Within ωB97M-V//ωB97X-D3(BJ), the gas-phase Cl-loss channel [ZnClBr]⁺ → [ZnBr]⁺ + Cl (remark: not checked against measurements) is found to have a 0 K dissociation energy of 2.13 eV. Within HISS, a substitutional Au atom neighboring a F interstitial defect (Au_Si–F_i) in diamond cubic Si (μ_tot(q = +2) = 0 μB, μ_tot(q = +1) = 1 μB) (remark: it has rearranged away from the named sites; such values missed their lab check) is found to have a ΔE_rel at q = +2, initial geometry q = +1 of 0.13 eV, an electron–phonon coupling strength (Huang–Rhys factor) in charge state +2, from the geometry of charge state +1 of 10, an effective phonon energy at charge +2, +2/+1 configuration coordinate of 13 meV, a ΔE_rel at q = +1, initial geometry q = +2 of 0.12 eV, an electron–phonon coupling strength (Huang–Rhys factor) in charge state +1, from the geometry of charge state +2 of 10 and an effective phonon energy at charge +1, +2/+1 configuration coordinate of 12 meV. Within HSE06 hybrid DFT, a Ti-for-Ga substitution (Ti_Ga) in 3C-GaP (remark: less sure for a partly filled d or f shell; this method missed its lab check) is found to have a (+/0) charge transition level above the VBM of 0.57 eV, a (+/0) charge transition level below the CBM of 1.69 eV, a (0/-) charge transition level above the VBM of 1.57 eV and a (0/-) charge transition level below the CBM of 0.69 eV. Experiment gives GaP (F-43m) a defect level above the valence band of 1 eV (for Ti, donor, substitutional, DLTS and DLOS), a defect level above the valence band of 1 eV (for Ti, donor, Ti3+/Ti4+, Ga site, capacitance spectroscopy) and a defect level below the conduction band of 0.5 eV (for Ti, acceptor, substitutional, DLTS and DLOS). the aqueous cleavage of the Si-N bond of Si(NHSiH3)(NH2)2-NH2 (a cluster model of silicon nitride) by HF2⁻ (3 further explicit waters, etchant at 1 mol/L, associative path) was studied in LC-ωPBE-D3(BJ)/SMD//B3LYP-D4 (remark: this method missed its lab check), where its G(reactant complex) − G(separated reactants) at 25 °C equals 14.8 kJ mol⁻¹, its ΔG‡(TS1) vs. separated reactants (Si–F formation, 25 °C) equals 30.3 kJ mol⁻¹, its ΔG of the adduct intermediate with respect to the separate reactants at 25 °C equals -22.9 kJ mol⁻¹, its ΔG of TS2 vs. separated reactants (Si–N cleavage, 25 °C) equals -8.2 kJ mol⁻¹ and its free energy of the product complex with respect to the isolated reactants at 25 °C equals -27.9 kJ mol⁻¹. the aqueous cleavage of the Hf-O bond of Hf(OH)3-OTi(OH)3 (a cluster model of doped or mixed HfO2) by acid hydrolysis with H3O⁺ (explicit solvation by 3 extra waters, 1 molar etchant, hydrolytic mechanism) was studied in ωB97M-V/SMD//B3LYP-D4 (remark: this method missed its lab check; the metal has fewer neighbors than in many solids, so may react far more easily than its film; the metal may hold too few waters; ωB97M-V's barriers on metals are below measured ones; forms with a further bridge, which can be much lower, were left out), where its in vacuo electronic energy contribution to the free energy of activation at 25 °C equals 102.5 kJ mol⁻¹, its solvation part of ΔG_act (continuum model, T = 25 °C) equals -31.8 kJ mol⁻¹, its contribution of the zero-point energy change to the free energy of activation at 25 °C equals 0.8 kJ mol⁻¹, its thermal enthalpy contribution to ΔG‡ at 25 °C equals -4.6 kJ mol⁻¹ and its −TΔ‡S (25 °C) equals 8.8 kJ mol⁻¹. Within HSE06 on r2SCAN geometries, a Ga atom (bonded to 4 O; 3.41 Å from the defect) at an O vacancy (charge +2; the missing O was bonded to 3 Ga; nearest metals Ga at 2.5 Å, Ga at 2.7 Å, Ga at 3.3 Å, Zn at 3.3 Å and Zn at 3.4 Å) in amorphous indium gallium zinc oxide with an atomic ratio of In:Ga:Zn = 1:2:1 (remark: such values missed their lab check; a learned potential made the glass; includes a lasting rearrangement of the glass) is found to have a ⁷¹Ga quadrupolar coupling constant C_Q of -22.7 MHz. the unimolecular decomposition of RuCl3Br(g) to RuCl2Br(g) and Cl(g) was studied in ωB97M-V//ωB97X-D3(BJ) (remark: not checked against measurements; a ground state's spin is unsure), where its bond dissociation energy at 0 K equals 2.38 eV. the unimolecular decomposition of SbClBr(g) to SbCl(g) and Br(g) was studied in CCSD(T)//ωB97X-D3(BJ) (remark: not checked against measurements), where its bond dissociation energy at 0 K equals 2.60 eV. Within PBEsol on HSE06 geometries, a Ni-for-Hf substitution (Ni_Hf) in monoclinic HfO2 (P2_1/c) (charge -2, spin 1, about C1 symmetry, nucleus: O with 1 Ni at 1.97 Å and 2 Hf at 1.97 to 2.06 Å, 1.97 Å from the atom with the most spin) is found to have a Fermi contact hyperfine coupling a_iso of ¹⁷O of -26.0 MHz, an anisotropic ¹⁷O hyperfine coupling constant b (A∥ = a + 2b) of -6.99 MHz, a nuclear quadrupole coupling constant of ¹⁷O of -1.60 MHz and a net spin within the atom's Voronoi cell of 0.078 electrons. A B-for-Si substitution (B_Si) in quartz (SiO2) (P3_221) (μ_tot(q = +1) = 2 μB, μ_tot(q = 0) = 1 μB, q = +1 in a metastable atomic configuration) was studied in HSE06 + one-dimensional multiphonon theory (remark: the same atoms are lower as another defect; the carrier changes its orbital on the way; from an extrapolated curve; near or past the s-wave limit, so it only shows fast capture; such values missed their lab check badly, and real capture can be far faster), where its direct NMP hole capture cross section, 300 K, charge state 0 equals 1.8e-19 cm², its direct NMP hole capture cross section, 150 K, charge state 0 equals 7.6e-23 cm², its direct NMP hole capture cross section, 450 K, charge state 0 equals 3.5e-18 cm², its Cp (300 K, direct multiphonon capture, defect charge q = 0 before capture) equals 1e-12 cm³/s and its thermal activation energy of σp near 300 K, hole capture by the defect in charge state 0 equals 0.22 eV. An O atom (bonded to 1 In and 2 Ga; 3.12 Å from the defect) at interstitial H (charge -1; as H on metal; nearest metals In at 1.9 Å, In at 2.0 Å, Zn at 2.8 Å, In at 2.9 Å and Ga at 3.2 Å) in amorphous indium gallium zinc oxide with an atomic ratio of In:Ga:Zn = 1:4:1 was studied in r2SCAN meta-GGA (remark: not checked against measurements; a learned potential made the glass; usually not the lowest form at this charge; without the cell's charged background, about 0.2 eV higher per unit of positive charge; with the core hole its sign may differ), where its initial-state oxygen 1s core-electron binding energy minus its mean value in the film without defects equals -0.16 eV and its initial-state ΔBE(O 1s) vs. the same atom without the defect equals -0.20 eV. one niobium atom incorporated on the silicon sublattice of CoSi at 4.4 Å below the Co/Si-terminated (100) face was studied in BEEF-vdW on rescaled rev-vdW-DF2 geometries (remark: the same calculation in rev-vdW-DF2 missed its lab check on pure metals; the clean slab may be magnetic), where its Nb_Si defect formation energy with chemical potentials from solid Nb and solid Si equals 1.41 eV. Within r2SCAN+rVV10, Ag_2 cluster on the clean GaN(10-10) surface (lowest-lying isomer found, unreacted with the support) (remark: this method missed its lab check) is found to have a per-atom dissociation energy of the supported cluster into isolated adatoms of 0.51 eV, a reaction energy for cluster(N) → cluster(N−1) + isolated adatom, all adsorbed of 1.03 eV, an E_f/atom, referenced to the bulk metal of 0.96 eV and an average binding energy per atom of the supported cluster, free-atom reference (positive = bound) of 2.21 eV. A Cl-for-O substitution neighboring interstitial O (Cl_O–O_i) in sapphire (Al2O3) (charge state +1) was studied in r2SCAN meta-GGA (remark: such values missed their lab check), where its defect-induced change in the 1s binding energy of one oxygen atom 1.4 Å from the center of the defect (initial-state model, relative to the perfect crystal) equals 1.82 eV, its defect-induced change in the 1s binding energy of one oxygen atom 1.7 Å from the center of the defect (initial-state model, relative to the perfect crystal) equals 2.49 eV, its defect-induced change in the 1s binding energy of one oxygen atom 2.2 Å from the center of the defect (initial-state model, relative to the perfect crystal) equals 0.46 eV, its defect-induced change in the 1s binding energy of one oxygen atom 2.3 Å from the center of the defect (initial-state model, relative to the perfect crystal) equals 0.45 eV, its defect-induced change in the 1s binding energy of one oxygen atom 2.5 Å from the center of the defect (initial-state model, relative to the perfect crystal) equals 0.36 eV and its defect-induced change in the 1s binding energy of one oxygen atom 2.8 Å from the center of the defect (initial-state model, relative to the perfect crystal) equals 0.86 eV. The reaction Hf(NMe2)4 → Hf(NMe2)3* + NMe2* (Hf(NMe2)4 = tetrakis(dimethylamido)hafnium) at a full inhibitor layer of acetylacetone (enol) (bound by Hacac → C5H7O2* + ½ H2; 3.3 per nm²), less one molecule per cell, on bare molybdenum(110) (1.54 nm² supercell, gas pressure 10 Pa) was studied in transition-state theory on rev-vdW-DF2//r2SCAN+rVV10 (remark: not checked against measurements; an unconfirmed saddle; the product can fall back, so it assumes a further step that takes 1 s; with estimated vibrations), where its log10(net TOF / s⁻¹) at 150 °C, without competing reactions equals -14.7, its log10(net TOF / s⁻¹) at 250 °C, without competing reactions equals -13.2 and its log10(net TOF / s⁻¹) at 350 °C, without competing reactions equals -13.6. h-ZrRuP (P-62m) (r2SCAN structure) was studied in r2SCAN + Boltzmann transport with a constant relaxation time (remark: this method missed its lab check on Hall coefficients for a constant mean free path; a component's sign depends on the scattering that is assumed; so anisotropic that a polycrystal's value can lie far from the mean), where its initial slope dρ_H/dB of the ordinary Hall resistivity for B ∥ a at 295 K (negative if electron-like) equals -0.156 ×10⁻¹⁰ m³/C, its 295 K low-field ordinary Hall coefficient (B along c, electrons negative, holes positive) equals 18.2 ×10⁻¹⁰ m³/C and its low-field ordinary Hall constant at 295 K, averaged over field directions (positive if hole-like) equals 5.97 ×10⁻¹⁰ m³/C. A W atom (in Cl3W; bonded to 3 Cl, and to 2 Ru and 2 Al of the surface) of reacted WCl5 (split into Cl3W (on Al and Ru) and 2 × Cl (on Al and Ru)) on bare RuAl(110) (coverage 1.00 per nm²) was studied in r2SCAN ΔSCF on r2SCAN+rVV10 geometries (remark: its lab check passed, but had no case like this; its calibration, in a metal, may not carry over; other products may be lower; less sure for a transition metal in a compound), where its W 4f7/2 binding energy (referenced to the Fermi level, calibrated to one measured line) equals 32.60 eV. A Sn-for-Ga substitution neighboring a vacant O site (Sn_Ga–Va_O) in InGaZnO4 (P2/m) (cation-ordered model, O sublattice site surrounded by 1 Ga + 3 In at 2.15 Å on average, spin moment 0 μB at charge +3 and 1 μB at charge +2, higher-energy local minimum at charge +2) was studied in HSE06 hybrid DFT (remark: one charge is never the lowest (negative U); the pair isn't bound at some charges), where its mass-weighted atomic displacement between the relaxed +3 and +2 charge states equals 6.83 amu^½ Å and its maximum displacement of any atom between the q = +3 and q = +2 geometries equals 0.65 Å. The reaction N(surface) + 3 HCl(g) → 3 Cl(surface) + NH3(g) on initially bare AlN(10-10), after replacing 3.2 N per nm² by 3 Cl each (0.93 nm² cell) was studied in HSE06//r2SCAN+rVV10 (remark: not checked against measurements), where its mean reaction energy between zero coverage and this coverage equals -3.76 eV and its incremental reaction energy, averaged from 2.2 per nm² up to this coverage equals -2.03 eV. The reaction Si-N + H2S → Si-SH + H-N of one molecule with one Si-N bond in amorphous-phase Si3N4 (for one 1.78 Å Si–N bond chosen for its low-energy transition state, attacked Si coordinated by 4 N, leaving N by 3 Si, Si–N–Si angles 108° and 112° to that bond) was studied in PBE0-D3(BJ) on r2SCAN+rVV10 geometries (remark: the same calculation in r2SCAN+rVV10 missed its lab check on reaction energies; a learned potential made the glass; other bonds change too; the molecule splits at another bond first; the attacked bond doesn't fully break), where its overall reaction energy from the free gas molecule and guest-free glass to the product (negative if downhill) equals 1.77 eV. The reaction O-H* + Hf(NMe2)4 → O-Hf(NMe2)3* + HNMe2 (Hf(NMe2)4 = tetrakis(dimethylamido)hafnium) on disordered RuO2 adlayer on Ru(0001) with surface OH coverage of 3.8 per nm² (model of native RuOx on Ru) (1.57 nm² supercell) was studied in r2SCAN+rVV10 (remark: this method missed its lab check on barriers; one patch of a glass that a learned potential made), where its ETS relative to the separated reactants equals -3.33 eV. A Co interstitial defect (Co_i) in tetragonal SnO was studied in DD-RSH-CAM (remark: a lower state may be missing; a further charge may be stable; this method missed its lab check), where its lower end of the stable charge-state range equals 0.00 e. Within PBEsol on r2SCAN geometries, the model's 8 O atoms bonded to two Hf and one Ti in the amorphous HfO2 in a stack of amorphous HfO2 capacitor with Ti3AlC(001) electrodes (remark: atoms' shifts narrowly missed their lab check; one small model of the interface; the stack's own moments are left out; the shift's zero is unsure by a few tenths of an eV) is found to have an average O 1s binding energy shift without final-state screening, with zero at the mean line in amorphous HfO2 at a distance of 3 to 5.5 Å from the metal of 0.03 eV, a minimum O 1s initial-state CLS with respect to the average line position 3–5.5 Å from the metal in a-HfO2 of -0.31 eV and a maximum initial-state O 1s core-level shift relative to the mean line in amorphous HfO2 3 to 5.5 Å from the metal of 0.39 eV. Within rev-vdW-DF2, cyclo[CH(SiI2)CHCHCHCH](ads) → cyclo[CH(SiI)CHCHCHCH](ads) + I(ads) on the Si-terminated (111) surface of C54-TiSi2 is found to have a r(I···Si) of the scissile bond in the transition structure of 3.33 Å, an abs(ν_imag) at the TS, rigid slab of 21 1/cm, a net charge on the adsorbate at the saddle point (Bader partitioning) of -0.52 e and a ZPE difference between transition state and initial state of 0.00 eV.